DFT results

amorphous Al2O3 with 7.2 F per nm², surface Al atom (bonded to F and 4 O, and to N of the adsorbate; 1.7 Å below the adsorbate-free surface's top heavy atom) beside intact adsorbed SiMe2(NMe2)2, coverage 0.90 per nm²; r2SCAN on r2SCAN+rVV10 geometries (remark: one small patch, and a learned potential made the glass; the surface is metastable, as it has a lower form); Bader charge of Al (ground state) 2.51 e; Bader charge of Al (with the core hole, counting its charge) 2.91 e